Computed values

Calculations on the (101) surface of AgGaS$_{4}$Zn$_{2}$ (#121) with r2SCAN yield an E$_{surf}$ of 0.6 J/m2. Calculations on the (100) surface of GaN$_{3}$Ti$_{6}$ (#11) with r2SCAN yield an E$_{surf}$ of 1.9 J/m2.